Computed values

With r2SCAN, we obtain for an O atom (bonded to 3 In; 3.18 Å from the defect) at interstitial H (charge -1; as a hydroxyl; nearest metals In at 2.6 Å, In at 2.7 Å, In at 2.7 Å, In at 3.0 Å and In at 3.1 Å) in amorphous In-Zn-O with In:Zn = 5:1 (remark: such values missed their lab check; a learned potential made the glass; it may ionize in a larger cell; metals trap two of the electrons, and in HSE06 such forms are almost never as stable as charge +1; includes a lasting rearrangement of the glass) an electric quadrupole coupling constant C_Q of the O-17 nucleus of 4.94 MHz and a η (EFG) of 0.27.
With HSE06 on r2SCAN geometries, we obtain for an O atom (bonded to 2 In and 2 Ga; 2.46 Å from the defect) at an O vacancy holding two H (charge +2; as one H on metal and a hydroxyl; the missing O was bonded to 3 In and 1 Ga; nearest metals Ga at 2.0 Å, In at 2.1 Å, In at 2.2 Å, In at 2.4 Å and In at 3.6 Å) in amorphous In-Ga-O with In:Ga = 3:1 (remark: such values missed their lab check; a learned potential made the glass; the sign means little, as η is near 1) an electric quadrupole coupling constant C_Q of the O-17 nucleus of 3.43 MHz.